a CuInP2S6-type monolayer of CuSbP2S6, uniform polarization reversal at fixed lattice, starting with the dipole pointing up, s is the path length over all atoms; r²SCAN+rVV10 (remark: not checked against measurements); height of the mobile cation above the layer's middle at s = 0.32 Å: 1.13 Å; height of the mobile cation above the layer's middle at s = 0.69 Å: 0.84 Å; height of the mobile cation above the layer's middle at s = 1.06 Å: 0.54 Å; height of the mobile cation above the layer's middle at s = 1.45 Å: 0.34 Å; height of the mobile cation above the layer's middle at s = 1.71 Å: 0.22 Å; height of the mobile cation above the layer's middle at s = 2.08 Å: 0.00 Å